First-principles data

[r²SCAN+rVV10] orthoferrosilite (iron(II) metasilicate): elastic constant C33 = 139 GPa, elastic constant C44 = 57.4 GPa, elastic constant C66 = 60.2 GPa
[LDA] triclinic K₂B₄O₇ (dipotassium tetraborate) [#2]: energy of formation = -2.70 eV/atom; vs experiment: K2B4O7 (phase not stated): formation enthalpy = -796.9 kcal/mol (polycrystal, 298 K, solution calorimetry)